tetragonal SnCrCd (P4/nmm) by LDA -> D(E) averaged from about 0.4 eV below to about 0.4 eV above EF 0.629 states/eV per atom, maximum local spin moment 3.610 Bohr magnetons
cubic perovskite MoBaO₃ (Pm3̄m), -1% uniaxial strain along [111] by PET-OMAD-S (machine-learned potential) -> strain energy 0.813 meV/atom, σ_uniaxial (tensile > 0) -2.048 GPa